gaseous Hf(OiPr)2⁻, doublet, anion of: diisopropoxohafnium; ωB97X-D3(BJ); hafnium–oxygen distance (centre to ligand): 1.983 Å; angle O-Hf-O: 178 degrees
an intermediate of the gas-phase ligand exchange Hf(CH3O)4 + BH3 → HfH(CH3O)3 + BH2OCH3, singlet, with both the old and the new bonds; ωB97X-D3(BJ); interatomic distance R(Hf-O) for the bond cleaved during the reaction: 2.19 Å; Mayer bond order of the Hf–O bond broken in the reaction: 0.44; interatomic distance R(B-H) for the bond cleaved during the reaction: 1.25 Å; Mayer bond order of the B–H bond broken in the reaction: 0.76; r_Hf–H (bond formed during the reaction): 2.24 Å; Mayer bond order of the Hf–H bond formed in the reaction: 0.20
gas-phase reaction Hf(CH3)2Cp2 + Si(OH)(NH2)3 → Hf(OSi(NH2)3)(CH3)Cp2 + CH4, second reactant: a molecular model of a silanol on nitride; surface modeled: silicon nitride; ωB97X-D3(BJ); d(Hf–O) of the new bond in the first product: 1.96 Å; Mayer bond index for the Hf-O bond formed in the first product: 0.98; Hirshfeld charge of Hf in the first product: 0.59 e; interatomic distance R(H-C) of the newly created bond in the second product: 1.10 Å; Mayer bond order of the new H-C bond in the second product: 1.00
transition state of the gas-phase reaction Hf(MeCp)2(CH3)2 + HOSiH2OSiH2OH → Hf(OSiH2OSiH2OH)(MeCp)(CH3)2 + MeCpH, singlet path, step 2 of 2; path: direct proton transfer from the second OH; second reactant: a molecular model of a pair of neighbouring silanols; surface modeled: silica; MeCpH: 1-methylcyclopentadiene; ωB97X-D3(BJ); r_Hf–O (bond formed during the reaction): 2.21 Å; Mayer bond order of the Hf–O bond formed in the reaction: 0.51; r_H–C (bond formed during the reaction): 1.10 Å; Mayer bond order of the H–C bond formed in the reaction: 0.91; r_H–O (bond formed during the reaction): 1.18 Å; Mayer bond order of the H–O bond formed in the reaction: 0.48
second transition state in the aqueous cleavage of the Hf-O bond of Hf(OH)3-OHf(OH)3 (a cluster model of HfO2) by oxalic acid, 3 further explicit waters, etchant at 1 mol/L, a path on which the metal first binds the new group; at this point: Hf-O forms; B3LYP-D4/C-PCM; internuclear distance of the scissile Hf–O bond to the leaving group: 2.169 Å; modulus of the imaginary frequency ω_i: 91 1/cm; Hf-O distance (forming bond): 2.994 Å; ∠(incoming group···central atom–leaving group): 59 degrees
the transition state in the aqueous cleavage of the Hf-O bond of Hf(OH)3-OSi(OH)3 (a cluster model of a silicate of Hf) by acid hydrolysis with H3O⁺, 3 further explicit waters, etchant at 1 mol/L, hydrolysis; at this point: Hf-O breaks; B3LYP-D4/C-PCM; internuclear distance of the scissile Hf–O bond to the leaving group: 3.239 Å; modulus of the imaginary frequency ω_i: 85 1/cm
gas-phase reaction Hf(MeCp)2(CH3)2 + SiH3OH → Hf(OSiH3)(MeCp)(CH3)2 + MeCpH, second reactant: a molecular model of a lone silanol, in its smallest model; surface modeled: silica; MeCpH: 1-methylcyclopentadiene; ωB97X-D3(BJ); d(Hf–O) of the new bond in the first product: 1.95 Å; Mayer bond index for the Hf-O bond formed in the first product: 0.96; Hirshfeld charge of Hf in the first product: 0.69 e; interatomic distance R(H-C) of the newly created bond in the second product: 1.11 Å; Mayer bond order of the new H-C bond in the second product: 0.92
gas-phase reaction HfI4 + Si(OH)(OSiH3)3 → Hf(OSi(OSiH3)3)I3 + HI, second reactant: a molecular model of a lone silanol; surface modeled: silica; ωB97X-D3(BJ); d(Hf–O) of the new bond in the first product: 1.90 Å; Mayer bond index for the Hf-O bond formed in the first product: 1.13; Hirshfeld charge of Hf in the first product: 0.54 e; interatomic distance R(H-I) of the newly created bond in the second product: 1.61 Å; Mayer bond order of the new H-I bond in the second product: 0.99
gaseous Hf(OMe)2⁻, doublet, anion of: dimethoxohafnium; ωB97X-D3(BJ); hafnium–oxygen distance (centre to ligand): 1.980 Å; angle O-Hf-O: 180 degrees
intermediate in the aqueous cleavage of the Hf-O bond of HfF3-OSi(OH)3 (a cluster model of a silicate of Hf) by HCl, 3 further explicit waters, etchant at 1 mol/L, its parts already together, a path on which the metal first binds the new group; at this point: with the bond whole and a new group other than water on the metal; B3LYP-D4/C-PCM; internuclear distance of the scissile Hf–O bond to the leaving group: 2.280 Å; new Hf–Cl bond length: 2.527 Å; angle between the newly formed bond and the leaving-group bond: 86 degrees
gaseous Hf(OMe)3(SMe)⁺, doublet, cation of: (methanethiolato)trimethoxohafnium; ωB97X-D3(BJ); hafnium–oxygen distance (centre to ligand): 1.899 Å; Hf–S distance: 2.639 Å; smallest O–Hf–O valence angle: 115 degrees; ∠(O–Hf–O)_max: 117 degrees; smallest O–Hf–S bond angle: 100 degrees; maximum O-Hf-S angle: 106 degrees
the first transition state in the aqueous cleavage of the Hf-O bond of Hf(OH)3-OZr(OH)3 (a cluster model of doped or mixed HfO2) by HF with H3O⁺, 3 further explicit waters, etchant at 1 mol/L, its parts already together, a path on which the metal first binds the new group; at this point: Hf-F forms; B3LYP-D4/C-PCM; internuclear distance of the scissile Hf–O bond to the leaving group: 1.957 Å; modulus of the imaginary frequency ω_i: 146 1/cm; Hf-F distance (forming bond): 2.902 Å; ∠(incoming group···central atom–leaving group): 84 degrees
gas-phase reaction Hf(CH3)2Cp2 + HOSiH2OSiH2OH → Hf(OSiH2OSiH2OH)(CH3)Cp2 + CH4, second reactant: a molecular model of a pair of neighbouring silanols; surface modeled: silica; ωB97X-D3(BJ); d(Hf–O) of the new bond in the first product: 1.98 Å; Mayer bond index for the Hf-O bond formed in the first product: 0.94; d(H–O) of the new bond in the first product: 0.97 Å; Mayer bond index for the H-O bond formed in the first product: 0.91; Hirshfeld charge of Hf in the first product: 0.59 e; interatomic distance R(H-C) of the newly created bond in the second product: 1.10 Å
the first transition state in the aqueous cleavage of the Hf-O bond of Hf(OH)2F-OHf(OH)3 (a cluster model of HfO2) by HCl, 3 further explicit waters, etchant at 1 mol/L, its parts already together, a path on which the metal first binds the new group; at this point: Hf-Cl forms; B3LYP-D4/C-PCM; internuclear distance of the scissile Hf–O bond to the leaving group: 2.123 Å; modulus of the imaginary frequency ω_i: 45 1/cm; Hf-Cl distance (forming bond): 3.410 Å; ∠(incoming group···central atom–leaving group): 75 degrees
second transition state of Hf-O bond rupture in the wet etching of HfO2 by aqueous HF2⁻ (cluster model Hf(OH)3-OHf(OH)3), 3 further explicit waters, etchant at 1 mol/L, a path on which the metal first binds the new group; at this point: 2 H transfers; B3LYP-D4/C-PCM; internuclear distance of the scissile Hf–O bond to the leaving group: 2.064 Å; modulus of the imaginary frequency ω_i: 1272 1/cm
TS1 structure on the aqueous-phase pathway for Hf–O scission of Hf(OH)3-OHf(OH)3 (a molecular model of HfO2) by the HF2⁻ anion, 3 further explicit waters, etchant at 1 mol/L, a path on which the metal first binds the new group; at this point: Hf-F forms; B3LYP-D4/C-PCM; internuclear distance of the scissile Hf–O bond to the leaving group: 1.956 Å; modulus of the imaginary frequency ω_i: 109 1/cm; Hf-F distance (forming bond): 3.065 Å; ∠(incoming group···central atom–leaving group): 82 degrees
the transition state of the gas-phase reaction Hf(CH3O)3Cp + HOSiH2OSiH2OH → Hf(OSiH2OSiH2OH)(CH3O)2Cp + CH3OH, singlet path; second reactant: a molecular model of a pair of neighbouring silanols; surface modeled: silica; ωB97X-D3(BJ); Hf···O separation in the bond undergoing cleavage: 2.14 Å; Mayer bond order of the breaking Hf–O bond: 0.63; H···O separation in the bond undergoing cleavage: 1.16 Å; Mayer bond order of the breaking H–O bond: 0.51; Hf-O distance (forming bond): 2.27 Å; Mayer bond order of the forming Hf-O bond: 0.45
first intermediate in the aqueous cleavage of the Hf-O bond of Hf(OH)3-OTi(OH)3 (a cluster model of doped or mixed HfO2) by HCl, 3 further explicit waters, etchant at 1 mol/L, its parts already together, a path on which the metal first binds the new group; at this point: with the bond whole and a new group other than water on the metal; B3LYP-D4/C-PCM; internuclear distance of the scissile Hf–O bond to the leaving group: 2.040 Å; new Hf–Cl bond length: 2.545 Å; angle between the newly formed bond and the leaving-group bond: 161 degrees
ligand redistribution Hf(CH3O)4(g) + Al(CH3)3(g) → Hf(CH3O)3(CH3)(g) + Al(CH3O)(CH3)2(g); ωB97X-D3(BJ); Hf–O interatomic distance for the bond that reacts in the first reactant: 1.93 Å; Mayer bond order in reactant 1 of the Hf–O bond involved in the reaction: 0.98; atomic charge of Hf in the first reactant from Hirshfeld population analysis: 0.88 e; length of the reacting Al–C bond in the second reactant: 1.96 Å; Mayer bond index for the Al-C bond that reacts in the second reactant: 1.05; Hirshfeld (stockholder) charge of aluminum in the second reactant: 0.59 e
the product complex of the gas-phase ligand exchange Hf(CH3O)4 + Al(CH3)3 → Hf(CH3O)3(CH3) + Al(CH3O)(CH3)2, singlet; ωB97X-D3(BJ); interatomic distance R(Hf-O) for the bond cleaved during the reaction: 2.16 Å; Mayer bond order of the Hf–O bond broken in the reaction: 0.48; interatomic distance R(Al-C) for the bond cleaved during the reaction: 4.16 Å; Mayer bond order of the Al–C bond broken in the reaction: 0.00; r_Hf–C (bond formed during the reaction): 2.22 Å; Mayer bond order of the Hf–C bond formed in the reaction: 1.06
transition state in the aqueous cleavage of the Hf-O bond of Hf(OH)3-OHf(OH)3 (a cluster model of HfO2) by OH⁻, 3 further explicit waters, etchant at 1 mol/L, hydrolysis; at this point: Hf-O breaks; B3LYP-D4/C-PCM; internuclear distance of the scissile Hf–O bond to the leaving group: 3.157 Å; modulus of the imaginary frequency ω_i: 69 1/cm
first transition state in the aqueous cleavage of the Hf-O bond of Hf(OH)3-OTi(OH)3 (a cluster model of doped or mixed HfO2) by F⁻, 3 further explicit waters, etchant at 1 mol/L, a path on which the metal first binds the new group; at this point: Hf-F forms; B3LYP-D4/C-PCM; internuclear distance of the scissile Hf–O bond to the leaving group: 2.066 Å; modulus of the imaginary frequency ω_i: 59 1/cm; Hf-F distance (forming bond): 3.219 Å; ∠(incoming group···central atom–leaving group): 74 degrees
transition state in the aqueous cleavage of the Hf-O bond of Hf(OH)3-OTi(OH)3 (a cluster model of doped or mixed HfO2) by water, 3 further explicit waters, in pure water, hydrolysis; at this point: Hf-O breaks; B3LYP-D4/C-PCM; internuclear distance of the scissile Hf–O bond to the leaving group: 3.197 Å; modulus of the imaginary frequency ω_i: 102 1/cm